[DFT (r2SCAN)] Rh2CrSe4 (space group C2/m): bulk modulus K = 77 GPa